First-principles data

La3Cu3Bi4 (I-43d), H_i defect | HSE06 (remark: further charges may be stable) | transition level above valence band (+1/-1) 0.44 eV | transition level below conduction band (+1/-1) 0.10 eV